DFT results

When NaHf5Ti2Si7Te7 (C2/c) is calculated with r²SCAN, the shear modulus is 19 GPa and the modulus of elasticity is 47 GPa.